* orthorhombic BaSr2Ag2 (Cmmm): DFT-r2SCAN formation enthalpy -0.22 eV/atom
* orthorhombic mercury(II) chromate (Cmcm): DFT-PBE formation enthalpy -1.27 eV/atom
* orthorhombic Cs5GdS4 (Cmc21): DFT-PBE formation enthalpy -1.35 eV/atom
* rhombohedral Rb3Cr4F12 (R-3m): r²SCAN+U formation enthalpy -2.90 eV/atom
* cubic KDyPt4 (F-43m): DFT-PBE formation enthalpy -0.65 eV/atom
* RbTaB2O6 (Cmcm): DFT-r2SCAN formation enthalpy -2.71 eV/atom
* orthorhombic BaGdTh2As4 (Imma): r²SCAN+rVV10 formation enthalpy -1.58 eV/atom
* rhombohedral TaReO6 (R-3): DFT-r2SCAN formation enthalpy -2.25 eV/atom